Computed values

At the PBEsol level, Si: silicon with 1 Cu and 1 Li added, in charge state +1, structure d0e932 shows an energy from the start of -2.48 eV.